Calculated properties

## AsAuSr [P-6m2, #187], +2.4% (0001) biaxial strain, out-of-plane dimension fixed
r²SCAN results
mean distance to the closest neighbouring atom: 2.894 Å
smallest first-neighbour distance of strontium: 3.380 Å
longest Sr–neighbour distance in the first coordination sphere: 3.447 Å